- zb-GaN:Ca,Ta with Ca on 4.17% and Ta on 2.08% of cation sites, stress-free, one quasi-random Ga45Ca2TaN48 cell: LDA (remark: not checked against measurements) lattice constant a 4.493 Å
- SnO2 (P42/mnm) with Ta on 3.12% of the Sn sites (8.6×10²⁰ cm⁻³), periodic array of neutral dopants, at the undoped r2SCAN lattice, no spin-orbit coupling: LAK on r2SCAN geometries (remark: the same calculation in HSE06 missed its lab check; the Fermi level is uncertain) Fermi level above the valence band edge 3.311 eV, rise of the absorption edge 1.283 eV